the reaction CH2CCC* → CHCCC* + H* on Ru(0001) was studied in rev-vdW-DF2, where its C-H bond length in the transition state (breaking bond) equals 1.50 Å, its imaginary frequency of the transition state (magnitude, rigid slab) equals 845 1/cm, its Q_ads^TS (Bader, net) equals -0.97 e and its zero-point energy correction to the forward activation energy equals -0.15 eV.

Within rev-vdW-DF2, the surface reaction Ir(CH2CHCH2)* + O* ⟶ Ir(CH2CHCH)* + OH* on the Ir(211) slab is found to have a C-H bond length in the transition state (breaking bond) of 1.36 Å, a H-O bond length in the transition state (forming bond) of 1.24 Å, an imaginary frequency of the transition state (magnitude, rigid slab) of 1418 1/cm, a Q_ads^TS (Bader, net) of -0.58 e and a zero-point energy correction to the forward activation energy of -0.15 eV.

the reaction CH2CNHCH* → CH2CNHC* + H* on Co(0001) was studied in rev-vdW-DF2, where its C-H bond length in the transition state (breaking bond) equals 1.65 Å, its imaginary frequency of the transition state (magnitude, rigid slab) equals 767 1/cm, its Q_ads^TS (Bader, net) equals -0.86 e and its zero-point energy correction to the forward activation energy equals -0.14 eV.

the reaction cyclo[C(CHCH2)CHCHCHCHCH]* + O* → cyclo[C(CHCH)CHCHCHCHCH]* + OH* on Mo(110) was studied in rev-vdW-DF2, where its C-H bond length in the transition state (breaking bond) equals 1.57 Å, its H-O bond length in the transition state (forming bond) equals 1.22 Å, its imaginary frequency of the transition state (magnitude, rigid slab) equals 1395 1/cm, its Q_ads^TS (Bader, net) equals -2.30 e and its zero-point energy correction to the forward activation energy equals -0.13 eV.

Within rev-vdW-DF2, cyclo[CH2CH2CH2CH2CH2CH2CHCH]* → cyclo[CH2CH2CH2CHCH2CH2CHCH]* + H* on Cu(111) is found to have a C-H bond length in the transition state (breaking bond) of 2.01 Å, an imaginary frequency of the transition state (magnitude, rigid slab) of 492 1/cm, a Q_ads^TS (Bader, net) of -0.20 e and a zero-point energy correction to the forward activation energy of -0.24 eV.

the reaction CHNH(a) → CNH(a) + H(a) on Al-terminated γ-TiAl(110) was studied in rev-vdW-DF2, where its C-H bond length in the transition state (breaking bond) equals 1.61 Å, its imaginary frequency of the transition state (magnitude, rigid slab) equals 795 1/cm, its Q_ads^TS (Bader, net) equals -2.32 e and its zero-point energy correction to the forward activation energy equals -0.13 eV.

Within rev-vdW-DF2, the loss of one H atom from adsorbed 2,4-pentanedionate to give CH3C(O)CHC(CH2)O(a) and H(a) on Rh(111) (acac: acetylacetonate) is found to have a C-H bond length in the transition state (breaking bond) of 1.42 Å, an imaginary frequency of the transition state (magnitude, rigid slab) of 730 1/cm, a Q_ads^TS (Bader, net) of -0.60 e and a zero-point energy correction to the forward activation energy of -0.14 eV.

Within rev-vdW-DF2, the reaction cyclo[CH2CH2CH2CHCH]* → cyclo[CH2CH2CHCHCH]* + H* on Mo/Si-terminated tetragonal MoSi2(110) is found to have a C-H bond length in the transition state (breaking bond) of 1.70 Å, an imaginary frequency of the transition state (magnitude, rigid slab) of 780 1/cm, a Q_ads^TS (Bader, net) of -1.28 e and a zero-point energy correction to the forward activation energy of -0.16 eV.